DFT results

With r2SCAN, we obtain for a 2D sheet of InSiTe3 (biaxial strain ε∥ = +1.5%) an effective mass of electrons of 0.35 m_0.